La2CrGa6 in Fm-3m, (110) surface, 6.3 Å film | GGA-PBEsol (remark: not the ground state) | WF 3.97 eV
orthorhombic CoFeNi₃(110) surface in Cmcm, No. 63, 13.8 Å film | r²SCAN | WF 4.48 eV